First-principles data

Ag2SbTe2Se [Cmc21]; GGA-PBEsol; volume 28.7 Å³/atom
BaLaAu2Zn2 [P-3m1], In substituting for Zn, 1 in 8; r²SCAN; lattice constant a 4.663 Å; lattice constant c 8.332 Å; mean distance from the doped site to its 3 nearest neighbours 2.785 Å; change in volume per atom 1.669 %
Ti2MnFe [P4/mmm], (1 1 0) facet, slab thickness = 8.3 Å; GGA-PBEsol; density of states within about 0.2 eV of the Fermi level 0.996 states/eV per atom; spin polarisation near the Fermi level -31.61 %; largest spin moment on one atom 2.089 μB
CdSbI [P21/m], sheet, 2 layers; DFT-LDA; electron affinity 5.27 eV